First-principles data

According to r2SCAN+U, with Gd³⁺ and U = 5 eV, ScGdRb$_2$O$_4$ (#13) (U: 5, valence: 3) has a r2SCAN+U energy of the highest occupied 4f state of -4.6 eV and a r2SCAN+U energy of the lowest unoccupied 4f state of 7.2 eV.
At the r2SCAN+U, with Er³⁺ and U = 5 eV level, TaErCa$_2$O$_6$ (#7) (U: 5, valence: 3) shows a r2SCAN+U energy of the highest occupied 4f state of -2.8 eV and a r2SCAN+U energy of the lowest unoccupied 4f state of 5.6 eV.